DFT results

formula  space group  system  theory  remark  result
cyclo-CH2CH2CH2CHCHCH/TiN(100) (N/Ti termination)  -  -  r2SCAN+rVV10//rev-vdW-DF2  the same calculation in rev-vdW-DF2 missed its lab check  formation energy w.r.t. CH4(g) + H2(g) 5.37 eV
CH3C(O)N/Ni(111)  -  -  r2SCAN+rVV10//rev-vdW-DF2  the same calculation in rev-vdW-DF2 missed its lab check  E_f (vs. CH4(g), NH3(g), H2O(g), H2(g)) 2.03 eV
missing N atom near the interface of a Si3N4 film on Si(111)  -  3.6 Å into the amorphous Si3N4 from interface 2, at a site bonded to 3 Si, Fermi level at the VBM of Si, against N2 molecules  r2SCAN  one site in one model; the carrier is trapped on other atoms nearby; not converged with the cell's size; not checked against measurements  formation energy (q = +2) 2.46 eV; formation energy (q = 0) 2.78 eV
dimolybdenum carbide  Pbcn  neutral missing Mo atom  RPBE on r2SCAN geometries  not checked against measurements  formation energy with μ_Mo = E_bulk(Mo) 2.46 eV
Sc(cyclo[C(CH2)CHCHCHCH]) adsorbed on Al/Sc-terminated Al3Sc(111)  -  -  r2SCAN+rVV10//rev-vdW-DF2  the same calculation in rev-vdW-DF2 missed its lab check  formation energy (reference species: Sc(s), CH4(g), H2(g)) 5.23 eV
atomic O adsorbed on Ru(0001) precovered with 1.9 acac per nm²  -  1.59 nm² cell, acac: acetylacetonate  r2SCAN+rVV10//rev-vdW-DF2  the same calculation in rev-vdW-DF2 missed its lab check on clean surfaces  formation energy w.r.t. H2O(g) + H2(g) -0.52 eV
Ti(N(CH3)2) adsorbed on Si-terminated TiSi(210) (axes b < c < a)  -  -  RPBE//rev-vdW-DF2  the same calculation in rev-vdW-DF2 missed its lab check  E_f (vs. Ti(s), CH4(g), NH3(g), H2(g)) 2.35 eV
an O vacancy holding one H in amorphous In-Ga oxide (In:Ga = 1:1)  -  mean over sites, Fermi level at the conduction band minimum, against ½O2 and ½H2  HSE06  a learned potential made the glass; not checked against measurements; some of its traps are shallow in r2SCAN, and may ionise in a larger cell  defect formation energy, q = -1 4.76 eV
nitrogen-on-oxygen substitutional defect in InGaZnO4 (amorphous, low density, 4.75 g/cm³)  -  at an O site originally bonded to Ga at 1.83 Å, Ga at 1.85 Å, Zn at 1.90 Å, Fermi level at the conduction band minimum, against ½N2 and ½O2  DD-PBE0  a learned potential made the glass; not checked against measurements, and a related check on crystals missed; one site in one model  defect formation energy, q = -1 3.89 eV
an interstitial O2 molecule in amorphous In-Ga-Zn oxide (In:Ga:Zn = 2:1:1)  -  at a site beside a void where it rests at charge 0 as a triplet O2 molecule, with O bonded to no metal, and O bonded to Zn at 2.38 Å, In at 2.63 Å, Fermi level at the conduction band minimum, against O2 gas  HISS  a learned potential made the glass; not checked against measurements, and a related check on crystals missed; without dispersion; one site in one model  defect formation energy, q = 0 1.25 eV; defect formation energy, q = -1 0.28 eV; defect formation energy, q = -2 -1.05 eV
water impurity in amorphous Ga2O3 (one extra H2O, in molecular form or as two OH groups)  -  at a site beside a void where it rests at charge 0 as two hydroxyls, with O bonded to Ga at 1.90 Å, Ga at 1.97 Å, and O bonded to Ga at 1.91 Å, Ga at 2.02 Å, Fermi level at the conduction band minimum, against water vapour  r2SCAN  a learned potential made the glass; not checked against measurements, and a related check on crystals missed; without dispersion; one site in one model  defect formation energy, q = 0 -0.75 eV
Mo(N(CH3)2) adsorbed on Mo(110)  -  -  optB88-vdW//rev-vdW-DF2  the same calculation in rev-vdW-DF2 missed its lab check  E_f (vs. Mo(s), CH4(g), NH3(g), H2(g)) 1.63 eV